Computed values

- wurtzite BeO, boron interstitial, charge state +3, free-carrier scattering neglected, defect concentration 1 × 10²⁰ cm⁻³, directionally averaged: PBEsol (partly with r2SCAN force constants) + T-matrix and Boltzmann transport (remark: the same calculation in r2SCAN missed its lab check on dopants that give free carriers; the defect's scattering is probably a little low) decrease in the lattice contribution to the thermal conductivity at 300 K 58 %, added lattice thermal resistivity Δ(1/κ_L) at 300 K 3.7 m K/kW
- wurtzite AlN [P63mc], Hf on Al's site next to Sc on Al's site, charge -1, spin 1, about Cs symmetry, nucleus: N with 3 Al at 1.86 to 1.87 Å, 1 Sc at 2.13 Å and 1 Hf at 2.79 Å, 2.79 Å from the atom with the most spin: r2SCAN on HSE06 geometries (remark: in a test radical the isotropic part was over 25% off the all-electron value) isotropic part of the nitrogen-14 hyperfine tensor 3.84 MHz, dipolar hyperfine coupling T of ¹⁴N (A∥ = A_iso + 2T) -0.67 MHz
- thermal ALD of NiAl on Al-terminated NiAl(100) from Ni(tmeda)Cl2, then Al(CH3)2Cl, then H2, doses: 10 Pa for 2 s then 100 Pa for 10 s then 100 Pa for 10 s, with 5 s purges, tmeda: tetramethylethylenediamine: a mean-field microkinetic model on RPBE//rev-vdW-DF2 (worse than guessing on published processes) (remark: this model missed its lab check; growth from the precursor alone may be false; the precursor already loosens a ligand as it lands; the model has no sink for the precursor's carbon, so any that stays limits growth; the precursor may be bound too weakly, as this method favours another spin; saturation is unsure, as dense layers rebuild the surface; self-limited growth, off the film's composition, with solid C favoured; the amount may depend on the film's assumed reach) net GPC (Al, 400 °C) 33 atoms/nm², net GPC (Ni, 400 °C) 22 atoms/nm²
- bare (100) face of TiN, surface Ti atom (bonded to 5 N, and to F of the adsorbate; level with the adsorbate-free surface's top heavy atom; one of 4 alike) beside intact adsorbed TiF4, surface coverage 0.86 nm⁻²: PBEsol ΔSCF on r2SCAN+rVV10 geometries (remark: its lab check passed, but had no case like this) ΔBE(Ti 2p3/2) vs. the substrate peak 0.16 eV